First-principles data

With ωB97M-V/C-PCM//B3LYP-D4, we obtain for Si-N bond scission by aqueous HF in SiF3-N(SiH3)2 (a model cluster for Si3N4) (2 further explicit waters, etchant at 1 mol/L, associative path) (remark: this method missed its lab check) a reactant-complex free energy at 25 °C, referenced to the free reactants of 34.6 kJ/mol, a relative Gibbs energy of TS1 (Si-F bond forming and H transfer, 25 °C, separated reactants taken as zero) of 42.7 kJ/mol, a G(first intermediate, adduct) − G(separated reactants) at 25 °C of 32.2 kJ/mol, a Gibbs free energy change from the isolated reactants to the second transition state (involving 2 H transfers) at 25 °C of 40.5 kJ/mol, a G(INT2, adduct) − G(separated reactants) at 25 °C of 7.7 kJ/mol and a G_rel of the 3rd TS (Si-O bond-forming step, T = 25 °C, zero at separated reactants) of 16.0 kJ/mol.
Calculations on the aqueous cleavage of the Si-O bond of Si(C(CH3)3)(CH3)2-OSiH3 (a cluster model of a silylated oxide or low-k film) by acid hydrolysis with H3O⁺ (3 further explicit waters, etchant at 1 mol/L, direct path with no adduct) with PBE0-D3(BJ)/SMD//B3LYP-D4 (remark: this method missed its lab check; probably too high, as the hydronium must stay beside the bond) yield a reactant-complex free energy at 25 °C, referenced to the free reactants of 30.5 kJ/mol, a Gibbs energy of the transition state relative to the separated reactants (Si-O forming, Si-O breaking and H transfer, 25 °C) of 116.7 kJ/mol and a Gibbs free energy of the product complex relative to the separated reactants at 25 °C of 43.8 kJ/mol.
Calculations on the aqueous cleavage of the Si-Si bond of Si(OH)3-Si(GeH3)3 (a cluster model of SiGe) by OH⁻ (3 further explicit waters, etchant at 1 mol/L, associative path) with r²SCAN-D4/SMD//B3LYP-D4 (remark: this method missed its lab check) yield a reactant-complex free energy at 25 °C, referenced to the free reactants of -25.3 kJ/mol, a relative Gibbs energy of TS1 (Si-O bond forming and H transfer, 25 °C, separated reactants taken as zero) of 33.3 kJ/mol, a G(first intermediate, adduct) − G(separated reactants) at 25 °C of 8.4 kJ/mol, a Gibbs free energy of the second intermediate (bond cleaved, new group on the central atom) relative to the separated reactants at 25 °C of -49.5 kJ/mol, a G(TS3, H transfer) − G(isolated reactants) at 25 °C of -40.2 kJ/mol and a Gibbs free energy of the product complex relative to the separated reactants at 25 °C of -100.8 kJ/mol.
With r²SCAN-D4/SMD//B3LYP-D4, we obtain for the aqueous-phase OH⁻ + Ge(OGeH3)2(GeH3)-GeH3 step cleaving the Ge-Ge bond (cluster representation of germanium with native oxide) (3 further explicit waters, etchant at 1 mol/L, associative path) (remark: this method missed its lab check) a reactant-complex free energy at 25 °C, referenced to the free reactants of 29.7 kJ/mol, an activation free energy from the separated reactants to the first transition state (Ge–O bond formation) at 25 °C of 37.8 kJ/mol, a G(first intermediate, adduct) − G(separated reactants) at 25 °C of 24.9 kJ/mol, a ΔG(TS2, Ge–Ge cleavage) vs. separated reactants at 25 °C of 57.4 kJ/mol, a Gibbs free energy of the second intermediate (bond cleaved, new group on the central atom) relative to the separated reactants at 25 °C of 45.4 kJ/mol and a G(TS3, H transfer) − G(isolated reactants) at 25 °C of 56.6 kJ/mol.
With ωB97M-V/SMD//B3LYP-D4, we obtain for Si–N bond cleavage in the silicon oxynitride cluster model Si(OSiH3)(NH2)2-NHSiH3 by H2PO4⁻ in aqueous solution (3 further explicit waters, etchant at 1 mol/L, associative path) (remark: this method missed its lab check) a reactant-complex free energy at 25 °C, referenced to the free reactants of 16.2 kJ/mol, an activation free energy from the separated reactants to the first transition state (Si–O bond formation) at 25 °C of 33.0 kJ/mol, a G(first intermediate, adduct) − G(separated reactants) at 25 °C of -21.7 kJ/mol, a Gibbs free energy change from the isolated reactants to the second transition state (hydrogen transfer) at 25 °C of 5.0 kJ/mol, a G(INT2, adduct) − G(separated reactants) at 25 °C of -7.2 kJ/mol and a G_rel of the 3rd TS (Si-N bond-breaking step, T = 25 °C, zero at isolated reactants) of 9.1 kJ/mol.
With r²SCAN-D4/SMD//B3LYP-D4, we obtain for H3PO4-mediated hydrolytic scission of the Si–O bond in aqueous SiF3-OTi(OH)3 (a molecular model of titanium silicate) (3 further explicit waters, etchant at 1 mol/L, associative path) (remark: this method missed its lab check; includes the metal's uptake of water; the metal may hold too few waters; forms with a further bridge, which can be much lower, were left out) a reactant-complex free energy at 25 °C, referenced to the free reactants of -4.7 kJ/mol, an activation free energy from the separated reactants to the first transition state (Si–O bond formation) at 25 °C of 20.0 kJ/mol, a G(first intermediate, adduct) − G(separated reactants) at 25 °C of -2.5 kJ/mol, a Gibbs free energy change from the isolated reactants to the second transition state (hydrogen transfer) at 25 °C of -5.5 kJ/mol, a G(INT2, adduct) − G(separated reactants) at 25 °C of -15.7 kJ/mol and a G_rel of the 3rd TS (Si-O bond-forming step, T = 25 °C, zero at separated reactants) of 12.7 kJ/mol.
Calculations on the oxidation of the Si–H bond in SiF3-H by H2SO5 in aqueous solution (3 further explicit waters, etchant at 1 mol/L, its parts already together, multistep oxidation) with ωB97M-V/SMD//B3LYP-D4 (remark: this method missed its lab check) yield a reactant-complex free energy at 25 °C, referenced to the free reactants of 28.8 kJ/mol, a relative Gibbs energy of TS1 (Si-O bond forming and H transfer, 25 °C, separated reactants taken as zero) of 55.2 kJ/mol, a Gibbs free energy of the intermediate (adduct) relative to the separated reactants at 25 °C of 47.0 kJ/mol, a ΔG‡ of TS2 for H transfer with O–H formation, Si–H cleavage and O–O cleavage at 25 °C, measured from the separated reactants of 103.5 kJ/mol and a Gibbs free energy of the product complex relative to the separated reactants at 25 °C of -430.9 kJ/mol.
Calculations on the aqueous cleavage of the Si-N bond of Si(NH2)2(OH)-N(SiH3)2 (a cluster model of silicon nitride) by HF with H3PO4 (3 further explicit waters, etchant at 1 mol/L, its parts already together, associative path) with LC-ωPBE-D3(BJ)/SMD//B3LYP-D4 (remark: this method missed its lab check) yield a reactant-complex free energy at 25 °C, referenced to the free reactants of -7.2 kJ/mol, a G(first intermediate, adduct) − G(separated reactants) at 25 °C of -31.8 kJ/mol, a Gibbs free energy change from the isolated reactants to the second transition state (involving 2 H transfers) at 25 °C of -13.8 kJ/mol, a G(INT2, adduct) − G(separated reactants) at 25 °C of -69.3 kJ/mol, a Gibbs energy ΔG at 25 °C of the third TS referenced to the separated reactants (Si–F bond formation accompanied by 2 hydrogen transfers) of -27.1 kJ/mol and a ΔG(INT3, adduct) vs. separated reactants at 25 °C of -102.8 kJ/mol.
With ωB97M-V/C-PCM//B3LYP-D4, we obtain for the H3PO4-promoted aqueous-phase hydrolysis of the Si-Ge linkage in the SiH2(OH)-GeH3 cluster representing SiGe (3 further explicit waters, etchant at 1 mol/L, direct path with no adduct) (remark: this method missed its lab check) a reactant-complex free energy at 25 °C, referenced to the free reactants of 22.0 kJ/mol, a Gibbs energy of the first transition state relative to the separated reactants (Si-O forms, Si-Ge breaks and 2 H transfers, 25 °C) of 106.4 kJ/mol, a Gibbs free energy of the intermediate (bond cleaved, new group on the central atom) relative to the separated reactants at 25 °C of 80.4 kJ/mol and a Gibbs free energy of the product complex relative to the separated reactants at 25 °C of -63.8 kJ/mol.
With ωB97M-V/SMD//B3LYP-D4, we obtain for the aqueous cleavage of the Si-H bond of SiH2(NH2)-H (a cluster model of hydrogen-rich nitride or polysilazane) by water (3 further explicit waters, in pure water, associative path) (remark: this method missed its lab check) a reactant-complex free energy at 25 °C, referenced to the free reactants of 15.6 kJ/mol, a Gibbs energy change at 25 °C on going from the separated reactants to transition state 1 (Si-O formation accompanied by 4 H transfers) of 69.5 kJ/mol, a Gibbs free energy of the intermediate (adduct) relative to the separated reactants at 25 °C of -12.1 kJ/mol, a Gibbs free energy of TS2 (Si–H cleavage and 2 H transfers) relative to the separated reactants at 25 °C of 90.6 kJ/mol and a Gibbs free energy of the product complex relative to the separated reactants at 25 °C of -92.3 kJ/mol.
Calculations on the aqueous cleavage of the Si-O bond of Si(OH)2-O in the ring Si(OH)2O(SiH2O) (a cluster model of strained SiO2) by HO2⁻ (keeping its O-O bond) (3 further explicit waters, etchant at 1 mol/L, associative path) with LC-ωPBE-D3(BJ)/SMD//B3LYP-D4 (remark: this method missed its lab check) yield a reactant-complex free energy at 25 °C, referenced to the free reactants of -21.2 kJ/mol, an activation free energy from the separated reactants to the first transition state (Si–O bond formation) at 25 °C of 14.7 kJ/mol, a Gibbs free energy of the intermediate (adduct) relative to the separated reactants at 25 °C of -45.4 kJ/mol, a Gibbs energy at 25 °C of the second transition state, where the silicon–oxygen bond breaks, referenced to infinitely separated reactants of -40.5 kJ/mol and a Gibbs free energy of the product complex relative to the separated reactants at 25 °C of -90.8 kJ/mol.
Calculations on the neutral aqueous hydrolysis of SiH(OH)2-H at the Si–H bond (3 further explicit waters, in pure water, associative path) with DLPNO-CCSD(T)/CBS//B3LYP-D4 plus ωB97M-V/SMD solvation (remark: this method missed its lab check) yield a reactant-complex free energy at 25 °C, referenced to the free reactants of 14.0 kJ/mol, a Gibbs free energy of the intermediate (adduct) relative to the separated reactants at 25 °C of 89.4 kJ/mol, a free energy of the second transition state (Si–H bond breaking and hydrogen transfer) with respect to the isolated reactants at 25 °C of 111.7 kJ/mol and a Gibbs free energy of the product complex relative to the separated reactants at 25 °C of -78.4 kJ/mol.
Calculations on aqueous-phase scission of the tin–oxygen bond in Sn(OH)-OSnOH (a molecular model for SnO) by H2O2 (whose oxygen–oxygen bond stays intact) (3 further explicit waters, etchant at 1 mol/L, a path on which the metal first binds the new group) with ωB97M-V/C-PCM//B3LYP-D4 (remark: this method missed its lab check; includes the metal's uptake of water; the metal may hold too few waters; forms with a further bridge, which can be much lower, were left out) yield a reactant-complex free energy at 25 °C, referenced to the free reactants of -90.1 kJ/mol, a Gibbs energy of the first transition state relative to the separated reactants (Sn-O forms, Sn-O breaks and H transfer, 25 °C) of -77.8 kJ/mol, a ΔG of the first intermediate (bond unbroken, new non-aqua ligand on the metal) vs. separated reactants at 25 °C of -95.4 kJ/mol, a free energy of intermediate 2, with the bond unbroken and a new non-aqua ligand on the metal centre, relative to the isolated reactants at 25 °C of -85.3 kJ/mol, a Gibbs free energy of TS3 (Sn-O bond cleavage and H transfer) relative to the separated reactants at 25 °C of -57.9 kJ/mol and a Gibbs free energy of the product complex relative to the separated reactants at 25 °C of -89.0 kJ/mol.
With r²SCAN-D4/SMD//B3LYP-D4, we obtain for water attack on cluster-modeled SiGe (Ge(SiH3)(OH)F-SiH3) with Ge-Si bond rupture in aqueous solution (3 further explicit waters, in pure water, associative path) (remark: this method missed its lab check) a reactant-complex free energy at 25 °C, referenced to the free reactants of 9.6 kJ/mol, a G(first intermediate, adduct) − G(separated reactants) at 25 °C of 53.0 kJ/mol, a Gibbs energy at 25 °C of the second transition state, where the germanium–silicon bond breaks, referenced to infinitely separated reactants of 148.2 kJ/mol, a Gibbs free energy of the second intermediate (bond cleaved, new group on the central atom) relative to the separated reactants at 25 °C of 140.6 kJ/mol and a Gibbs free energy of the product complex relative to the separated reactants at 25 °C of -10.0 kJ/mol.
Calculations on the aqueous cleavage of the Ge-Ge bond of Ge(GeH3)(OH)2-GeH3 (a cluster model of germanium) by F⁻ (1 further explicit water, etchant at 1 mol/L, associative path) with LC-ωPBE-D3(BJ)/SMD//B3LYP-D4 (remark: this method missed its lab check; with so few waters the separated reactants lie too high, so the etchant seems too reactive) yield a reactant-complex free energy at 25 °C, referenced to the free reactants of 1.7 kJ/mol, an activation free energy from the separated reactants to the first transition state (Ge–F bond formation) at 25 °C of 28.0 kJ/mol, a G(first intermediate, adduct) − G(separated reactants) at 25 °C of 17.5 kJ/mol, a ΔG(TS2, Ge–Ge cleavage) vs. separated reactants at 25 °C of 85.3 kJ/mol, a Gibbs free energy of the second intermediate (bond cleaved, new group on the central atom) relative to the separated reactants at 25 °C of 79.4 kJ/mol and a G(TS3, H transfer) − G(isolated reactants) at 25 °C of 93.1 kJ/mol.
Calculations on HF2⁻-mediated Si–N bond breaking in the Si(NH2)2(OH)-NHSiH3 cluster model of silicon nitride in water (no further explicit waters, etchant at 1 mol/L, associative path) with DLPNO-CCSD(T)/CBS//B3LYP-D4 plus ωB97M-V/SMD solvation (remark: this method missed its lab check; with so few waters the separated reactants lie too high, so the etchant seems too reactive) yield a reactant-complex free energy at 25 °C, referenced to the free reactants of 6.6 kJ/mol, an activation free energy from the separated reactants to the first transition state (Si–F bond formation) at 25 °C of 64.8 kJ/mol, a G(first intermediate, adduct) − G(separated reactants) at 25 °C of -18.0 kJ/mol, a Gibbs free energy change from the isolated reactants to the second transition state (hydrogen transfer) at 25 °C of 51.1 kJ/mol, a G(INT2, adduct) − G(separated reactants) at 25 °C of 15.1 kJ/mol and a Gibbs free energy of the product complex relative to the separated reactants at 25 °C of -41.9 kJ/mol.
Calculations on aqueous hydrolysis of the Si-O bond of Si(OH)2-O in the ring Si(OH)2O(SiH2O)2 (a cluster model of strained SiO2), assisted by NH3 (3 further explicit waters, etchant at 1 mol/L, associative path) with PBE0-D3(BJ)/SMD//B3LYP-D4 (remark: this method missed its lab check) yield a reactant-complex free energy at 25 °C, referenced to the free reactants of 11.0 kJ/mol, a relative Gibbs energy of TS1 (Si-O bond forming and H transfer, 25 °C, separated reactants taken as zero) of 49.0 kJ/mol, a Gibbs free energy of the intermediate (adduct) relative to the separated reactants at 25 °C of 32.1 kJ/mol, a Gibbs energy at 25 °C of the second transition state, where the silicon–oxygen bond breaks, referenced to infinitely separated reactants of 46.9 kJ/mol and a Gibbs free energy of the product complex relative to the separated reactants at 25 °C of -1.9 kJ/mol.
With LC-ωPBE-D3(BJ)/SMD//B3LYP-D4, we obtain for the aqueous cleavage of the Si-Si bond of Si(OH)3-SiH2SiH3 (a cluster model of silicon) by HF2⁻ (3 further explicit waters, etchant at 1 mol/L, associative path) (remark: this method missed its lab check) a reactant-complex free energy at 25 °C, referenced to the free reactants of 13.3 kJ/mol, an activation free energy from the separated reactants to the first transition state (Si–F bond formation) at 25 °C of 57.7 kJ/mol, a Gibbs free energy of the intermediate (adduct) relative to the separated reactants at 25 °C of 31.3 kJ/mol, a Gibbs free energy of TS2 (Si–Si cleavage and H transfer) relative to the separated reactants at 25 °C of 68.8 kJ/mol and a Gibbs free energy of the product complex relative to the separated reactants at 25 °C of -92.6 kJ/mol.
With PBE0-D3(BJ)/SMD//B3LYP-D4, we obtain for OH⁻ attack on a SiF3-OSiH3 cluster representing SiO2 with Si–O bond rupture in aqueous medium (4 further explicit waters, etchant at 1 mol/L, associative path) (remark: this method missed its lab check) a reactant-complex free energy at 25 °C, referenced to the free reactants of 37.1 kJ/mol, a G(first intermediate, adduct) − G(separated reactants) at 25 °C of -72.9 kJ/mol, a free energy of the second transition state (formation of the Si–O bond) relative to the isolated reactants at 25 °C of -35.0 kJ/mol, a G(INT2, adduct) − G(separated reactants) at 25 °C of -38.4 kJ/mol, a ΔG(INT3, adduct) vs. separated reactants at 25 °C of -8.9 kJ/mol and a Gibbs free energy change from the separated reactants to the fourth intermediate (an adduct) at 25 °C of -21.4 kJ/mol.
Calculations on the breaking of the silicon-silicon bond in Si(SiH3)F2-SiH3 (a molecular model of silicon) by the HF2⁻ ion in water (1 further explicit water, etchant at 1 mol/L, associative path) with r²SCAN-D4/SMD//B3LYP-D4 (remark: this method missed its lab check; with so few waters the separated reactants lie too high, so the etchant seems too reactive) yield a reactant-complex free energy at 25 °C, referenced to the free reactants of 27.4 kJ/mol, a G(first intermediate, adduct) − G(separated reactants) at 25 °C of -3.2 kJ/mol, a ΔG(TS2, Si–Si cleavage) vs. separated reactants at 25 °C of 50.9 kJ/mol, a Gibbs free energy of the second intermediate (bond cleaved, new group on the central atom) relative to the separated reactants at 25 °C of 45.5 kJ/mol and a Gibbs free energy of the product complex relative to the separated reactants at 25 °C of -139.5 kJ/mol.
Calculations on the Zr-O bond scission of Zr(OSiH3)2(OH)-OSiH3 by water in aqueous solution, as a cluster model of Zr silicate (3 further explicit waters, in pure water, hydrolysis) with ωB97M-V/C-PCM//B3LYP-D4 (remark: this method missed its lab check; includes the metal's uptake of water; the metal may hold too few waters; forms with a further bridge, which can be much lower, were left out) yield a reactant-complex free energy at 25 °C, referenced to the free reactants of -46.7 kJ/mol, an activation free energy ΔG‡ for breaking the Zr-O bond at 25 °C (referenced to infinitely separated reactants) of 19.5 kJ/mol and a Gibbs free energy of the product complex relative to the separated reactants at 25 °C of -16.1 kJ/mol.
Calculations on HF2⁻ attack on a WO2(OH)-OWO2OH cluster representing WO3 with W–O bond rupture in aqueous medium (2 further explicit waters, etchant at 1 mol/L, a path on which the metal first binds the new group) with LC-ωPBE-D3(BJ)/SMD//B3LYP-D4 (remark: this method missed its lab check; includes the metal's uptake of water; the metal may hold too few waters; forms with a further bridge, which can be much lower, were left out) yield a reactant-complex free energy at 25 °C, referenced to the free reactants of -44.8 kJ/mol, an activation free energy from the separated reactants to the first transition state (W–F bond formation) at 25 °C of -29.9 kJ/mol, a ΔG of the first intermediate (bond unbroken, new non-aqua ligand on the metal) vs. separated reactants at 25 °C of -62.1 kJ/mol, a Gibbs free energy ΔG at 25 °C of the second transition state, in which the W–F bond forms and hydrogen is transferred, referenced to infinitely separated reactants of -49.2 kJ/mol, a free energy of intermediate 2, with the bond unbroken and a new non-aqua ligand on the metal centre, relative to the isolated reactants at 25 °C of -93.4 kJ/mol and a Gibbs free energy of the product complex relative to the separated reactants at 25 °C of -68.7 kJ/mol.
With ωB97M-V/SMD//B3LYP-D4, we obtain for Si-Si bond oxidation by peracetic acid in water (Si cluster model Si(OH)3-SiH2OH) (3 further explicit waters, etchant at 1 mol/L, multistep oxidation) (remark: this method missed its lab check) a reactant-complex free energy at 25 °C, referenced to the free reactants of 12.4 kJ/mol, an activation free energy from the separated reactants to the first transition state (Si–O bond formation) at 25 °C of 84.9 kJ/mol, a relative Gibbs energy of the intermediate (bond unbroken, 25 °C, separated reactants = 0) of 50.5 kJ/mol, a TS2 free energy at 25 °C referenced to infinitely separated reactants (Si-O bond making, Si-Si and O-O bond breaking) of 70.4 kJ/mol and a Gibbs free energy of the product complex relative to the separated reactants at 25 °C of -576.6 kJ/mol.
Calculations on the aqueous cleavage of the Si-O bond of Si(OSiH3)2(O⁻)-OSiH3 (a cluster model of SiO2 in an alkali) by water (3 further explicit waters, in pure water, associative path) with ωB97M-V/C-PCM//B3LYP-D4 (remark: this method missed its lab check) yield a reactant-complex free energy at 25 °C, referenced to the free reactants of -26.1 kJ/mol, a relative Gibbs energy of TS1 (Si-O bond forming and H transfer, 25 °C, separated reactants taken as zero) of 40.2 kJ/mol, a Gibbs free energy of the intermediate (adduct) relative to the separated reactants at 25 °C of -7.1 kJ/mol, a Gibbs energy at 25 °C of the second transition state, where the silicon–oxygen bond breaks, referenced to infinitely separated reactants of 21.8 kJ/mol and a Gibbs free energy of the product complex relative to the separated reactants at 25 °C of -17.2 kJ/mol.
With ωB97M-V/C-PCM//B3LYP-D4, we obtain for Si–Si bond breaking by F⁻ attack on Si(SiH3)F2-SiH3 in water (cluster model for Si) (2 further explicit waters, etchant at 1 mol/L, associative path) (remark: this method missed its lab check) a reactant-complex free energy at 25 °C, referenced to the free reactants of 16.3 kJ/mol, an activation free energy from the separated reactants to the first transition state (Si–F bond formation) at 25 °C of 23.5 kJ/mol, a G(first intermediate, adduct) − G(separated reactants) at 25 °C of -29.8 kJ/mol, a Gibbs energy of the second transition state relative to the separated reactants (Si-O forms and Si-Si breaks, 25 °C) of 23.4 kJ/mol, a Gibbs free energy of the second intermediate (bond cleaved, new group on the central atom) relative to the separated reactants at 25 °C of 19.2 kJ/mol and a G(TS3, 2 H transfers) − ΣG(isolated reactants) at 25 °C of 19.4 kJ/mol.
With ωB97M-V/C-PCM//B3LYP-D4, we obtain for the aqueous oxidation of the Si-H bond of SiH3-H by H2O2 with HF (3 further explicit waters, etchant at 1 mol/L, its parts already together, one-step oxidation) (remark: this method missed its lab check) a reactant-complex free energy at 25 °C, referenced to the free reactants of 30.4 kJ/mol, a G(TS) − G(separated reactants) at 25 °C for the step that forms Si–O and H–O, breaks Si–H and O–O and transfers 4 H of 143.6 kJ/mol and a Gibbs free energy of the product complex relative to the separated reactants at 25 °C of -402.9 kJ/mol.
With r²SCAN-D4/SMD//B3LYP-D4, we obtain for the aqueous cleavage of the Al-O bond of Al(OH)2(H2O)-OAl(OH)2(H2O) (a cluster model of Al2O3) by H2PO4⁻ (3 further explicit waters, etchant at 1 mol/L, a path on which the metal first binds the new group) (remark: this method missed its lab check; includes the metal's uptake of water; the metal may hold too few waters; forms with a further bridge, which can be much lower, were left out) a reactant-complex free energy at 25 °C, referenced to the free reactants of -38.6 kJ/mol, a relative Gibbs energy of TS1 (Al-O bond forming and H transfer, 25 °C, separated reactants taken as zero) of -19.6 kJ/mol, a Gibbs energy at 25 °C of the second transition state, where the aluminum–oxygen bond breaks, referenced to infinitely separated reactants of -33.4 kJ/mol and a Gibbs free energy of the product complex relative to the separated reactants at 25 °C of -55.9 kJ/mol.
Calculations on the aqueous cleavage of the Si-Ge bond of SiH2-Ge on an edge of a ten-atom cage cut from silicon and capped with H, as on a (100) face, with Si elsewhere (a cluster model of SiGe) by OH⁻ (3 further explicit waters, etchant at 1 mol/L, direct path with no adduct) with r²SCAN-D4/SMD//B3LYP-D4 (remark: this method missed its lab check) yield a reactant-complex free energy at 25 °C, referenced to the free reactants of 31.1 kJ/mol, a G(TS1) − G(separated reactants) at 25 °C (forming Si–O and breaking Si–Ge with H transfer) of 47.9 kJ/mol, a Gibbs free energy of the intermediate (bond cleaved, new group on the central atom) relative to the separated reactants at 25 °C of 0.1 kJ/mol, a Gibbs free energy change from the isolated reactants to the second transition state (hydrogen transfer) at 25 °C of 9.8 kJ/mol and a Gibbs free energy of the product complex relative to the separated reactants at 25 °C of -32.8 kJ/mol.
With PBE0-D3(BJ)/SMD//B3LYP-D4, we obtain for HF2⁻ attack on a Zr(OH)3-OZr(OH)3 cluster representing ZrO2 with Zr–O bond rupture in aqueous medium (1 further explicit water, etchant at 1 mol/L, a path on which the metal first binds the new group) (remark: this method missed its lab check; includes the metal's uptake of water; the metal may hold too few waters; with so few waters the separated reactants lie too high, so the etchant seems too reactive; forms with a further bridge, which can be much lower, were left out) a reactant-complex free energy at 25 °C, referenced to the free reactants of -0.2 kJ/mol, an activation free energy from the separated reactants to the first transition state (Zr–F bond formation) at 25 °C of 12.7 kJ/mol, a ΔG of the first intermediate (bond unbroken, new non-aqua ligand on the metal) vs. separated reactants at 25 °C of -51.5 kJ/mol, a free energy of the second transition state (formation of the Zr–F bond) relative to the isolated reactants at 25 °C of -27.6 kJ/mol, a free energy of intermediate 2, with the bond unbroken and a new non-aqua ligand on the metal centre, relative to the isolated reactants at 25 °C of -97.7 kJ/mol and a G(TS3, H transfer) − G(isolated reactants) at 25 °C of -44.3 kJ/mol.
Calculations on the aqueous cleavage of the Si-Si bond of SiH3-SiH3 (a cluster model of silicon) by OH⁻ (no further explicit waters, etchant at 1 mol/L, associative path) with ωB97M-V/C-PCM//B3LYP-D4 (remark: this method missed its lab check; with so few waters the separated reactants lie too high, so the etchant seems too reactive) yield a reactant-complex free energy at 25 °C, referenced to the free reactants of 17.5 kJ/mol, a G(first intermediate, adduct) − G(separated reactants) at 25 °C of -48.2 kJ/mol, a Gibbs free energy of the second intermediate (bond cleaved, new group on the central atom) relative to the separated reactants at 25 °C of -68.6 kJ/mol, a G(TS3, H transfer) − G(isolated reactants) at 25 °C of -54.7 kJ/mol and a Gibbs free energy of the product complex relative to the separated reactants at 25 °C of -118.7 kJ/mol.
Calculations on the oxidation of the Si-Si bond in the SiGe cluster model SiF3-Si(SiH3)(GeH3)2 by aqueous H2O2 (3 further explicit waters, etchant at 1 mol/L, multistep oxidation) with LC-ωPBE-D3(BJ)/SMD//B3LYP-D4 (remark: this method missed its lab check) yield a reactant-complex free energy at 25 °C, referenced to the free reactants of 33.0 kJ/mol, a relative Gibbs energy of TS1 (Si-O bond forming and H transfer, 25 °C, separated reactants taken as zero) of 34.9 kJ/mol, a Gibbs free energy of the intermediate (adduct) relative to the separated reactants at 25 °C of 32.7 kJ/mol, a Gibbs energy of the second transition state relative to the separated reactants (2 Si-O bonds form, Si-Si breaks, O-O breaks and H transfer, 25 °C) of 85.3 kJ/mol and a Gibbs free energy of the product complex relative to the separated reactants at 25 °C of -484.7 kJ/mol.
With LC-ωPBE-D3(BJ)/SMD//B3LYP-D4, we obtain for oxidation of the Si-Si bond of cluster-model silicon, SiH3-SiH3, by H2O2 in water (4 further explicit waters, etchant at 1 mol/L, multistep oxidation) (remark: this method missed its lab check) a reactant-complex free energy at 25 °C, referenced to the free reactants of 29.2 kJ/mol, a relative Gibbs energy of the intermediate (bond unbroken, 25 °C, separated reactants = 0) of 97.3 kJ/mol, a G(TS2) − G(separated reactants) for Si–O bond making, Si–Si and O–O bond breaking and H transfer at 25 °C of 145.2 kJ/mol and a Gibbs free energy of the product complex relative to the separated reactants at 25 °C of -470.5 kJ/mol.